First-principles data

crystal & space group & theory & result \\
\hline
vanadium chromium gallium nitride V7CrGa4N4 & P63mc & PBEsol & ρ_calc 6.84 g/cm^3; decomposition energy ΔEd (compound minus competing phases) 16 meV/atom; DOS(EF) 0.83 per eV per atom \\
scandium boride Sc9B & P-3m1 & r²SCAN & ρ_calc 3.05 g/cm^3; decomposition energy ΔEd (compound minus competing phases) 17 meV/atom; E_coh 4.36 eV atom⁻¹; DOS(EF) 0.80 per eV per atom \\
Zr3Cu5 intermetallic & Cmce & r²SCAN & ρ_calc 7.68 g/cm^3; decomposition energy ΔEd (compound minus competing phases) 100 meV/atom; E_coh 4.65 eV atom⁻¹; DOS(EF) 0.82 per eV per atom \\
gold indium hafnium oxide AuInHfO5 & C2/c & r²SCAN & ρ_calc 8.73 g/cm^3; decomposition energy ΔEd (compound minus competing phases) 60 meV/atom; E_coh 5.30 eV atom⁻¹ \\
ScHf7NiPd9Sn8 & R3m & r²SCAN & ρ_calc 10.44 g/cm^3; decomposition energy ΔEd (compound minus competing phases) 70 meV/atom; E_coh 5.18 eV atom⁻¹; DOS(EF) 0.43 per eV per atom \\
Fe2CuBe2Al & P4/mmm & r²SCAN & ρ_calc 5.71 g/cm^3; decomposition energy ΔEd (compound minus competing phases) 97 meV/atom; E_coh 4.20 eV atom⁻¹; DOS(EF) 0.34 per eV per atom \\
BiSbF & C2/m & r2SCAN+rVV10 & ρ_calc 6.44 g/cm^3; decomposition energy ΔEd (compound minus competing phases) 248 meV/atom; E_coh 3.02 eV atom⁻¹; DOS(EF) 0.08 per eV per atom \\
YRuO6Cl & Pc & r2SCAN+rVV10 & ρ_calc 3.94 g/cm^3; E_coh 4.77 eV atom⁻¹ \\
lead copper titanium oxide Pb6CuTi5O17 & P4mm & r2SCAN+rVV10 & ρ_calc 7.88 g/cm^3; decomposition energy ΔEd (compound minus competing phases) 35 meV/atom; E_coh 5.65 eV atom⁻¹ \\
IrO5As & P212121 & r2SCAN+rVV10 & ρ_calc 6.21 g/cm^3; decomposition energy ΔEd (compound minus competing phases) 58 meV/atom; E_coh 4.56 eV atom⁻¹ \\
yttrium platinum oxide Y2PtO5 & P3m1 & r²SCAN & ρ_calc 7.27 g/cm^3; decomposition energy ΔEd (compound minus competing phases) 129 meV/atom; E_coh 6.14 eV atom⁻¹ \\
copper tin phosphide CuSnP & Cmcm & r2SCAN+rVV10 & ρ_calc 5.61 g/cm^3; decomposition energy ΔEd (compound minus competing phases) 164 meV/atom; E_coh 3.65 eV atom⁻¹; DOS(EF) 0.18 per eV per atom \\
potassium nickel phosphide K2NiP & P-6m2 & r²SCAN & ρ_calc 2.47 g/cm^3; decomposition energy ΔEd (compound minus competing phases) 28 meV/atom; DOS(EF) 0.32 per eV per atom \\
Cs5Pt4In intermetallic & I-4 & r²SCAN & ρ_calc 6.67 g/cm^3; decomposition energy ΔEd (compound minus competing phases) 260 meV/atom; E_coh 2.85 eV atom⁻¹ \\
Be2La2GeSi & P-6m2 & r²SCAN & ρ_calc 5.29 g/cm^3; decomposition energy ΔEd (compound minus competing phases) 9 meV/atom; E_coh 4.65 eV atom⁻¹; DOS(EF) 0.48 per eV per atom \\
Y2CoNi9 intermetallic & Cmmm & r²SCAN & ρ_calc 7.95 g/cm^3; decomposition energy ΔEd (compound minus competing phases) 12 meV/atom; E_coh 4.84 eV atom⁻¹; DOS(EF) 0.75 per eV per atom \\